Crystal  Space group  Theory  Result
La3Sn  Pm-3m  DFT-r2SCAN  ΔEf -0.6 eV atom⁻¹
BaSrBi  I4/mmm  r²SCAN+rVV10  ΔEf -1.0 eV atom⁻¹
ThAg₂  P6/mmm, hexagonal  DFT-r2SCAN  electrical resistivity of a square nanowire 8 nm wide at 300 K (r2SCAN) 27.8 uOhm cm
Na2SbAsSe4  C2  DD-RSH-CAM with spin-orbit coupling  calculated DD-RSH-CAM minimum direct gap minus fundamental gap 0.17 eV